First-principles data

We ran r2SCAN on BaGa$_{2}$Ge$_{2}$ [Cmcm] and found that its enthalpy of formation is -0.47 eV/atom. When CePt$_{4}$In [F$\bar{4}$3m] is calculated with r2SCAN, the enthalpy of formation is -0.88 eV/atom. We ran HSE06 on InTaF$_{6}$ [Fm$\bar{3}$m] and found that its enthalpy of formation is -3.05 eV/atom. When Li2CdGe [R-3m] is calculated with r2SCAN, the enthalpy of formation is -0.29 eV/atom. When Mg2Ta7H11 [C2] is calculated with r2SCAN, the enthalpy of formation is -0.19 eV/atom. We ran PBE0 on matlockite (lead fluorochloride) and found that its enthalpy of formation is -1.87 eV/atom. In the lab, PbClF (P4/nmm) shows a formation enthalpy of -534.7 kJ/mol (298 K). We ran PBE on OsAl$_{3}$ [P4$_{2}$/mnm] and found that its enthalpy of formation is -0.40 eV/atom. When VMoO4F2 [P21/m] is calculated with r2SCAN+rVV10, the enthalpy of formation is -2.47 eV/atom. We ran r2SCAN+U on NiCoFeO$_{4}$ [Imma] and found that its enthalpy of formation is -1.40 eV/atom. We ran PBE on Na$_{3}$SbS$_{3}$ (sodium thioantimonate(III)) [R3c] and found that its enthalpy of formation is -0.88 eV/atom. When HgI2 [Cmc21] is calculated with r2SCAN+D4, the enthalpy of formation is -0.35 eV/atom. In experiments on it, the formation enthalpy is -24.55 kcal/mol (yellow, 298 K). When Rb2Ag3InTe4 [P42/mcm] is calculated with r2SCAN+rVV10, the enthalpy of formation is -0.61 eV/atom. We ran PBEsol on Y$_{2}$FeCo$_{3}$ [P6$_{3}$/mmc] and found that its enthalpy of formation is -0.15 eV/atom. When Zr$_{2}$Pd$_{2}$GaSb [R3m] is calculated with r2SCAN, the enthalpy of formation is -0.79 eV/atom. When LaNiBi [F$\bar{4}$3m] is calculated with r2SCAN, the enthalpy of formation is -0.76 eV/atom. When Li2ZrCl6 [C2/m] (no spin) is calculated with r2SCAN, the enthalpy of formation is -2.06 eV/atom.